Calculated properties

r2SCAN meta-GGA gives the (010) surface of MgCdZnTe3 in Cm (4.5 Å film) a surface energy of 0.26 J/m².